According to r2SCAN, AuCuSb (Pmm2, No. 25) (-0.5% biaxial strain in the (001) plane) has a density of states within about 0.2 eV of the Fermi level of 0.344 states/eV per atom.
At the revPBE level, VO2 (I41/amd) shows a density of states within about 0.2 eV of the Fermi level of 0.664 states/eV per atom, a spin polarisation near the Fermi level of 99.48 % and a largest spin moment on one atom of 1.086 μB.
According to PBE, PdNiZn<sub>2</sub> (P4/mmm, No. 123) (+1.6% uniaxial strain along [110]) has a density of states within about 0.2 eV of the Fermi level of 0.388 states/eV per atom, a mean Fermi velocity of 6.158 10⁵ m/s, an energy relative to the unstrained cell of 1.423 meV/atom and a uniaxial stress, positive in tension of 2.421 GPa.
At the PBE level, Ge<sub>5</sub>Sn (I-4m2, No. 119) (remark: doubtful) shows a density of states within about 0.2 eV of the Fermi level of 0.062 states/eV per atom.
At the WC level, Cu3PdN (Pm-3m) (+3% biaxial strain in the (110) plane) shows a density of states within about 0.2 eV of the Fermi level of 0.105 states/eV per atom and an energy relative to the unstrained cell of 14.81 meV/atom.
At the PBEsol level, TaNb2N3 (Cm) (-0.8% biaxial strain in the (001) plane) shows a density of states within about 0.2 eV of the Fermi level of 0.089 states/eV per atom, an energy relative to the unstrained cell of 3.302 meV/atom and a mean in-plane stress, positive in tension of -6.023 GPa.
According to PBEsol, PtAg3 (Pm-3m) has a density of states within about 0.2 eV of the Fermi level of 0.338 states/eV per atom, a mean Fermi velocity of 8.418 10⁵ m/s, a shear modulus (Hill average) of 40.56 GPa, a Young's modulus (Hill average) of 111.8 GPa, an elastic constant C11 of 181.8 GPa and an elastic constant C12 of 139.0 GPa.
According to LDA, TiSSe (P3m1, No. 156) has a density of states within about 0.2 eV of the Fermi level of 0.272 states/eV per atom and a mean Fermi velocity of 3.691 10⁵ m/s.